First-principles data

Zn3MgO (Pm-3m); r²SCAN+rVV10; calculated band gap: 0.0 eV
ordered CuGa₀.₅Al₀.₅Se₂ (Aem2); SG4; energy of formation: -0.5 eV per atom
Ti₂Nb₂CN (P3m1); r2SCAN meta-GGA; density of states within about 0.2 eV of the Fermi level: 0.652 states/eV per atom
ordered GeSe₀.₅Te₀.₅ (Cm); rev-vdW-DF2; longitudinal speed of sound in a polycrystal: 2.935 km/s; transverse speed of sound in a polycrystal: 1.667 km/s; elastic Debye temperature: 186.4 K
ordered HfS₁.₅Te₀.₅ (C2/m), ε = +2% along [010], all other strain components zero; HSE06+D3(BJ); calculated band gap: 0.7 eV
Pd3InSn2 (P-6m2); BLYP; density of states within about 0.4 eV of the Fermi level: 0.510 states/eV per atom
Ti2WCr2Mo (C2/m); MACE-MPA-0 (machine-learned potential); energy of formation: 0.0 eV per atom
PdAu₃Ga₆ (P3m1), under an applied pressure of 8 GPa; DFT (PBEsol); volume: 17 Å³ per atom
Cu₂ZnSnS₄ (copper zinc tin sulphide) (Pm); r2SCAN meta-GGA; calculated band gap: 0.0 eV
NaBi₂NbSe₆ (C2/m); DFT (PBEsol); energy of formation: -0.5 eV per atom
RuCo₂NiPtAl₅ (Amm2); r²SCAN+rVV10; calculated band gap: 0.0 eV
Cu₃PSe₄ (copper selenophosphate) (Pmn2₁), ε = +3% along [100], all other strain components zero; DFT (PBEsol); energy relative to the unstrained cell: 5.700 meV/atom; uniaxial stress, positive in tension: 3.097 GPa
Hf₂VS₆ (R-3), +3% biaxial strain parallel to (0001), zero out-of-plane strain; rev-vdW-DF2; mean distance to the nearest neighbour: 2.458 Å; shortest distance from V to its first shell of neighbours: 2.432 Å; longest distance from V to its first shell of neighbours: 2.432 Å
C₁₁H₂₄Cl₆Al₂Te₂ (P-1); HSE06+D3; calculated smallest direct gap: 5.260 eV; hole mass (harmonic mean over directions): 8.811 m_e
Bi₂InSe₄Cl (C2/m); r2SCAN meta-GGA (remark: doubtful: it relaxed to a cell whose proportions differ from the given one's by over 8%); bulk modulus: 27 GPa
ZrTa3 (Fm-3m), on the lattice of TiTa3; HSE06 hybrid DFT; density of states within about 0.2 eV of the Fermi level: 1.117 states/eV per atom; mean Fermi velocity: 5.996 10⁵ m/s; shear modulus (Hill average): 61.52 GPa; Young's modulus (Hill average): 168.2 GPa; elastic constant C11: 275.0 GPa; elastic constant C12: 179.9 GPa